HSE06 hybrid DFT predicts that the $\mathrm{N_{O}}$-$\mathrm{Si_{Al}}$ associate in alpha-Al$_{2}$O$_{3}$ (charge +1, spin 1/2, about C1 symmetry, nucleus: O with 1 Si at 1.77 Å and 3 Al at 1.91 to 2.09 Å, 2.7 Å from the atom with the most spin) has a smallest-magnitude principal value of the ¹⁷O hyperfine tensor of -0.75 MHz, an oxygen-17 hyperfine interaction tensor eigenvalue with the middle absolute value of -0.77 MHz, a ¹⁷O HFC principal value A$_{ii}$ (greatest in magnitude) of -10.1 MHz and a core-polarisation term of the isotropic ¹⁷O HFCC of 2.23 MHz. one-shot HSE06 on r2SCAN+rVV10 orbitals and geometries predicts that a polar o-phase (Pca21) HfO$_{2}$ (100) film with 6 layers of metal ions and vacuum on both sides (spontaneous polarization along c, 1×2 cell, bare surfaces, 1 Hf replaced by Si per 51 Å² cell, dopants in the outermost cation plane) (remark: the same calculation in r2SCAN+rVV10 missed its lab check; the doped film is only metastable; includes the doped film's leaving its phase with the dopants in the middle) has a Si segregation energy relative to the slab centre (negative if favourable) of 0.028 eV per Si. RPBE on r2SCAN geometries predicts that the $\mathrm{Cr_{Si}}$ defect in Mo$_{3}$Si (Pm$\bar{3}$n, No. 223) (remark: not checked against measurements) has a dissolution energy of Cr with elemental bulk Cr and Si as reference states of 1.87 eV. ωB97M-V/SMD//B3LYP-D4 predicts that the first transition state in the aqueous oxidation of the Ge-Ge bond of GeH(GeH3)(OH)-GeH3 (a cluster model of germanium) by peracetic acid with HF (3 further explicit waters, etchant at 1 mol/L, its parts already together, multistep oxidation; at this point: Ge-O forms and H transfer) (remark: the vibrations don't confirm a saddle) has a Wiberg bond index (WBI) for the Ge-Ge bond to the departing group of 0.97, a q$_{IAO}$(central Ge) of 0.52 e and an IAO atomic charge on the departing Ge atom of 0.29 e. CCSD(T)//ωB97X-D3(BJ) gives gas-phase protolytic ligand exchange between Ga(CH$_{3}$)$_{3}$ and CH$_{3}$C(O)OH forming Ga(CH$_{3}$C(O)O)(CH$_{3}$)$_{2}$ and CH$_{4}$ (remark: the same calculation in ωB97M-V missed its lab check on activation energies; its basis overbinds saddles with such heavy atoms, so the barrier is probably too low) an enthalpy of activation at 298 K (singlet pathway, from separated reactants) of -30.5 kJ mol⁻¹. r2SCAN+rVV10 + transition-state theory with a kT/h prefactor predicts that a near-interface Ge dangling bond with three Ge back-bonds at Al$_{2}$O$_{3}$/Ge(001) (0.6 Å into the Ge from interface 2, the lower (001) face of Ge against Al2O3, total charge 0, reaction: among the atoms of Ge• + HCl, a step that breaks O-Al, Al-Cl, O-H and Al-Cl and forms Ge-Cl, Ge-H and Al-O) (remark: one path at one site in one model; a more direct path may be much lower; more than one step, with one saddle converged; not checked against measurements) has a log10 k$_{f}$ (k$_{f}$ in s⁻¹, ZPE-corrected) at 125 °C of -20.7, a log10 k$_{f}$ (k$_{f}$ in s⁻¹, ZPE-corrected) at 400 °C of -6.7, a log10 k$_{r}$ (s⁻¹, ZPE-corrected, T = 125 °C) of 3.9 and a log10 k$_{r}$ (s⁻¹, ZPE-corrected, T = 400 °C) of 7.8. harmonic transition-state theory on rev-vdW-DF2 predicts that the reaction H2* → 2 H* on Si-terminated C54-TiSi2(111) precovered with 17.6 H per nm² (surface cell area 1.36 nm²) (remark: this method missed its lab check on clean surfaces' barriers; the layer has a lower arrangement that the search missed; the barrier may be too high, as the path starts above the reactants' lowest state; the surface itself rearranges; the layer rearranges into a higher form than its reference, and a lower one may exist; the search may have missed a lower arrangement of the layer; may include a further rebuilding of the surface; DFT didn't follow the whole path) has a base-10 logarithm of the reaction probability per incident gas molecule at 300 °C, if not blocked by the layer of -5.3. PBEsol ΔSCF on r2SCAN+rVV10 geometries predicts that a surface Hf atom (bonded to 6 O, and to O of the adsorbate; 1.1 Å below the adsorbate-free surface's top heavy atom) beside intact adsorbed H2O on clean (001) face of HfO$_{2}$ in the monoclinic phase (areal coverage of 0.95 per square nanometer) (remark: its lab check passed, but had no case like this; the surface is metastable, as it has a lower form; at best metastable, as a reacted form is lower; less sure for a transition metal in a compound) has a hafnium 4f7/2 core-electron binding energy shift (ΔCEBE) from the same level in the substrate of 0.14 eV.